La₂ScRh₄P₃ (lanthanum scandium rhodium phosphide) (space group P4̄m2), neutral lanthanum vacancy (VLa), 30-atom cell, from the pure elements by PET-OMat-S (machine-learned potential) => formation energy 3.53 eV
kesterite CuAgZnSnS₄ by DFT (r2SCAN) => bulk modulus 70 GPa
Mg₂Zn₃Se₂Te₃ (space group Cm), aluminum replacing zinc (AlZn) (site 1 of 3), 1 in 9 by hybrid DFT (HSE06) => calculated widest gap near the Fermi level 1.695 eV, calculated gap between filled and empty levels 0.000 eV
SrCo4Ge6 (space group I-42m) by SevenNet-0 (machine-learned potential) => lowest optical phonon at the zone centre (negative if imaginary) 48.33 cm⁻¹
RuPt₅Pd₄ intermetallic (space group P4/mmm), (110) surface, 5.8 Å film by PET-OMAD-S (machine-learned potential) => surface energy 2.13 J/m2
K₂CdGeO₄ (space group I4̄), (100) surface, 11.8 Å film by HISS => calculated band gap 4.50 eV
ZrS₂I₂ (space group C2/m), 2D sheet, 4 layers by r2SCAN+D3(BJ)-ATM => cleavage energy 0.17 J/m2
AsP, sheet by DFT (r2SCAN) => electron affinity 3.96 eV
Sr₄CaAl₉ intermetallic (space group R3̄m), gallium replacing aluminum (GaAl) (site 1 of 3), 3.7% Ga by DFT (r2SCAN) => density of states within about 0.4 eV of the Fermi level 0.412 states/eV per atom
HfTa₂Nb₂ intermetallic (space group R3̄m), (101̄1) surface, 11.7 Å film by DFT (r2SCAN) => work function 3.68 eV
Ti₆CoCu₅ intermetallic (space group Cmm2), (010) surface, 12.9 Å film by DFT (r2SCAN) => surface energy 1.80 J/m2
Sc₈Te₁₁Se (space group C2) by hybrid DFT (HSE06) => formation energy -1.50 eV/atom
Hg5Se3Te2 (space group Imm2), (100) surface, 8.9 Å film by HSEsol (remark: doubtful: the cells may differ in a second way, such as a distortion that only some of them made, so their differences needn't come from the stated change) => calculated smallest direct gap 1.255 eV
Fe₃Al₅ intermetallic (space group P4/mmm) by PET-OMat-S (machine-learned potential) => lowest optical phonon at the zone centre (negative if imaginary) 131.9 cm⁻¹
Mn₂Fe₅Co intermetallic (space group I4mm), (100) surface, 9.8 Å film by DFT-PBEsol => mean distance to the nearest neighbour 2.381 Å, distance between the film's outermost nuclei 7.929 Å, shortest distance between two atoms 2.332 Å
Ti₄CuZn intermetallic (space group P4/mmm), (110) surface, 10.3 Å film by DFT-PBEsol => density of states within about 0.2 eV of the Fermi level 1.322 states/eV per atom
BaCa2Mg (space group P4/mmm), In substituting for Mg, 1 in 8 by BEEF-vdW => density of states within about 0.4 eV of the Fermi level 1.221 states/eV per atom
Mg₂NiCu intermetallic (space group Fm3̄m), iron replacing copper (FeCu), 1 in 8 by optB88-vdW => density of states within about 0.4 eV of the Fermi level 0.535 states/eV per atom, spin polarisation near the Fermi level -20.41 %, net spin moment of the cell 2.821 μB, largest spin moment on one atom 2.574 μB
Hf2TiMoSi2 (space group P21/m), (100) surface, 13.8 Å film by HSE12s => work function 3.09 eV
cubic Laves phase NbCr₂, copper replacing chromium (CuCr), 1 in 16 by vdW-DF-cx (remark: doubtful: it includes the strain energy of another functional's geometry) => substitution energy 0.60 eV
FePdNi4 (space group C2/m), (110) surface, 6.4 Å film by DFT (r2SCAN) => density of states within about 0.2 eV of the Fermi level 0.839 states/eV per atom, spin polarisation near the Fermi level -64.68 %, largest spin moment on one atom 3.264 μB
LuBi₂O₄At (space group P4/mmm), magnesium replacing bismuth (MgBi), 1 in 8 by r2SCAN+rVV10 (remark: doubtful) => net spin moment of the cell 0.325 μB, largest spin moment on one atom 0.083 μB
NbVMoSi (niobium vanadium molybdenum silicide) (space group Ama2) by DFT (r2SCAN) => density 7.603 g/cm³, mean distance to the nearest neighbour 2.502 Å, lattice constant a 4.950 Å, lattice constant b 6.879 Å, lattice constant c 6.873 Å, mean distance from V to its 14 nearest neighbours 2.840 Å
Cd₅Hg₂ZnS₈ (cadmium mercury zinc sulfide) (space group Cm), neutral cadmium vacancy (VCd) (site 3 of 5), 48-atom cell by DFT (r2SCAN) (remark: doubtful: the moment doesn't fit the electron count, so bands are partly filled on this k-mesh) => net spin moment of the cell 1.003 μB, largest spin moment on one atom 0.210 μB